Simulation summary

compound	space group	case	functional	D(E) averaged from about 0.4 eV below to about 0.4 eV above E_F [states/eV per atom]
Pd5TlAs (palladium thallium arsenide)	#123	neutral Tl-site vacancy, calculated in a cell of 28 atoms	GGA-PBEsol	0.340
CdMg4SeTe4	#166	substitutional Bi on the Te site (next to 3 Cd and 3 Mg), on 1 of 12 sublattice sites	optB88-vdW	0.198